First-principles data

PtCo2Y5 [Fmmm, orthorhombic], Ni-on-Co substitution (Ni_Co), 1 in 8
functional: PBEsol
substitution energy: -0.31 eV

BaSr3Ca4Sn4 [Pm]
functional: HSE06
energy of formation: -0.75 eV per atom

NbCs2OCl5 [I4mm, tetragonal], Br-on-Cl substitution (Br_Cl) (site 1 of 2), 1 in 20
functional: SevenNet-0 (machine-learned potential)
substitution energy: 0.34 eV

RbAgS3, (001) film, about 10 Å thick (on the ordered crystal's own axes), with Te for the outermost S
functional: sX-LDA
theoretical smallest direct gap: 1.969 eV

Ti5WC4Si2 [P3m1, trigonal]
functional: r²SCAN
density of states within about 0.4 eV of the Fermi level: 0.291 states/eV per atom

AlCuPtY3Mg3 [P3, trigonal], neutral interstitial Y (Y_i), 27-atom cell
functional: PBEsol
density of states within about 0.4 eV of the Fermi level: 0.615 states/eV per atom

TiSi2C3 [Cm, monoclinic], neutral missing Ti atom (V_Ti) (site 2 of 2), 48-atom cell, from the pure elements
functional: SCAN
remark: doubtful: it includes the strain energy of another functional's geometry
defect formation energy: 6.53 eV

ScSbSe [P4/nmm, tetragonal], (110) facet, 8.0 Å film
functional: HISS
remark: doubtful: it includes the strain energy of another functional's geometry
surface energy: 0.48 J/m²

Zr2Ti4C5 [C2/m, monoclinic], Na-on-Zr substitution (Na_Zr), 1 in 6
functional: TM
density of states within about 0.4 eV of the Fermi level: 0.377 states/eV per atom

FeKCl3 [C2/m, monoclinic]
functional: r²SCAN
net moment: 0.80 μB per atom

Sr2AlGeAs [P-1], neutral Ge-on-Al antisite, 30-atom cell
functional: HSE06
theoretical widest gap near the Fermi level: 0.285 eV
theoretical gap between filled and empty levels: 0.000 eV

AgScSe2 [P-421m, tetragonal]
functional: PBEsol
theoretical widest gap near the Fermi level: 0.588 eV
theoretical gap between filled and empty levels: 0.588 eV